## heavily hydrogen-doped ZnO (P63mc, 6.25% of the oxygen replaced, 2.6×10²¹ dopant atoms/cm³), ordered neutral dopants, r2SCAN lattice parameters of the pristine host, site symmetry 3m, spin-orbit coupling neglected
TASK on r²SCAN geometries results
remark: not checked against measurements; another form is close in energy, and other methods may prefer it
ΔE on doping of the lowest split VBM level: -0.576 eV
spectral weight w of the lowest-lying state split from the VB edge: 7 %
shift caused by doping in the second lowest of the levels split from the top of the valence band: -0.044 eV
spectral weight (SW) of the second lowest of the levels split from the top of the valence band: 77 %

## Si impurity at the bcc Mo Σ5 (210)[001] symmetric tilt GB, occupying Mo lattice sites, 1.13 solutes per nm²
LAK + Landauer transport results
remark: the same calculation in r2SCAN missed its lab check on pure metals' clean boundaries; may not be converged
solute-induced increase in specific grain boundary resistance: 0.024 fΩ m²
Sharvin-corrected specific resistance: 1.02 fΩ m²
mean electron reflection probability: 54.2 %
G/A (Landauer): 0.5339 ×10¹⁵ S/m²

## the reaction cyclo[C(CH2CH3)(SiI2)CHCHCHCH]* → (EtCp)* + SiI2* on Si-terminated NiSi2(111)
harmonic transition-state theory on RPBE//rev-vdW-DF2 results
remark: a reactant or product has no intact minimum
log10 of the rate constant of the forward reaction in s⁻¹ at 200 °C: 8.1
log10 of the rate constant of the forward reaction in s⁻¹ at 300 °C: 9.3
log10 of the rate constant of the forward reaction in s⁻¹ at 400 °C: 10.1

## (-111)-oriented monoclinic HfO2 after surface hydroxylation (2.3 × 10¹⁴ terminal and 2.3 × 10¹⁴ bridging OH groups/cm²), surface Hf atom (bonded to 6 O, and to Cl of the adsorbate; 1.6 Å below the adsorbate-free surface's top heavy atom; one of 3 alike) beside reacted Si2Cl6 (split into Cl5Si2 (on Hf and O) and Cl (on Hf)), adsorbate coverage of 0.76 per nm²
r²SCAN+rVV10 results
remark: other products may be lower
shortest Hf–O bond length: 2.00 Å
longest Hf–O bond: 2.51 Å
Hf–Cl bond length to the adsorbate: 2.67 Å

## isolated He atom on a freestanding graphene monolayer with a single C vacancy defect
r²SCAN+rVV10 results
remark: r2SCAN+rVV10 missed its lab check on the few such cases measured; assumes that the spin changes freely
ΔE‡ for passage through the sheet from the physisorption well: 3.57 eV

## a-InGaZnO4 obtained at a quenching rate of 270 K ps⁻¹, O atom (bonded to 1 Ga and 3 Zn; to 1 Ga and 2 Zn without the defect; 2.74 Å from the defect) at interstitial H (charge -1; as H on metal; nearest metals Zn at 1.6 Å, Zn at 1.8 Å, In at 2.7 Å, Zn at 3.2 Å and Zn at 3.6 Å)
r²SCAN results
remark: not checked against measurements; a learned potential made the glass; the structure isn't a minimum in HSE06; usually not the lowest form at this charge; without the cell's charged background, about 0.2 eV higher per unit of positive charge; with the core hole its sign may differ
O 1s XPS binding energy shift (initial-state approximation) referenced to the mean of all O sites in the defect-free film: 0.06 eV
initial-state ΔBE(O 1s) vs. the same atom without the defect: -0.11 eV

## gas-phase dissociative ionization e⁻ + TaF5(NHMe2) → TaF5 + HNMe2⁺ + 2 e⁻
B2GP-PLYP-D3(BJ)//ωB97X-D3(BJ) results
remark: not checked against measurements
thermochemical threshold at 0 K: 9.77 eV

## vapor-phase conversion of MoO2Cl2 and CH3 into MoO2Cl and CH3Cl by an abstraction mechanism
transition-state theory with Eckart tunneling on r²SCAN-D4//ωB97X-D3(BJ) results
remark: not checked against measurements
log10 of the high-pressure-limit rate constant (cm³ molecule⁻¹ s⁻¹) at 100 °C: -21.4
log10 of the high-pressure-limit rate constant (cm³ molecule⁻¹ s⁻¹) at 200 °C: -18.7
log10 of the high-pressure-limit rate constant (cm³ molecule⁻¹ s⁻¹) at 300 °C: -17.3
log10 of the high-pressure-limit rate constant (cm³ molecule⁻¹ s⁻¹) at 400 °C: -16.5

## V-doped monoclinic Hf0.5Zr0.5O2 (P21/c) with 12.5% of cation sites doped and charge-compensating cation vacancies on 3.12% of cation sites, stress-free, Zr14Hf13V4O64 SQS supercell, one configuration
r²SCAN+rVV10 results
remark: not checked against measurements
Hill average of the bulk modulus, KH: 188 GPa
shear modulus (Voigt–Reuss–Hill average): 81 GPa

## Pca2_1 Hf0.5Zr0.5O2 (001) slab in vacuum (6 cation layers), 1 O removed per 26 Å² on each side and 2 F added for each one removed, polar axis along [001], Hf and Zr on alternating planes, faces identified by the as-cut polarization
r²SCAN on r²SCAN+rVV10 geometries results
remark: not checked against measurements; the film left that phase as it relaxed, and what it became depends on the search
slab excess energy over the bulk crystal and isolated HF and H2O at 0 K, divided by the combined area of both faces: -0.043 J/m²
formation energy relative to bulk monoclinic P21/c and gas-phase HF and H2O at 0 K: 43.6 meV per cation
E_vac(P+ face) − E_vac(P− face): -0.16 eV

## H interstitial in amorphous In-Zn-O (In:Zn = 2:1), charge -1, H coordinated by 2 Zn (1.59 Å, 2.25 Å), nearest-neighbour O of H at 2.67 Å
r²SCAN results
remark: a learned potential made the glass; this method's wavenumbers just missed their lab check
top harmonic frequency among the H vibrations: 1632 cm^-1
Bader charge on H: -0.43 e

## gadolinium-doped wurtzite AlN (8.33% of cation sites), (0001)-oriented film at -1% biaxial strain, single Al44Gd4N48 special quasirandom structure
GGA-PBEsol results
remark: the same calculation in r2SCAN+rVV10 missed its lab check
electromechanical coupling factor kt²: 6.7 %